DFT results

Formula; System; Functional; Remark; Segregation energy at the most stable site, relative to a substitutional site in bulk Cu (negative = favorable segregation) [eV]
Ti at the Σ5 (210)[001] symmetric tilt grain boundary in fcc Cu; one solute atom per 0.86 nm²; RPBE; the same calculation in r2SCAN missed its lab check; -0.29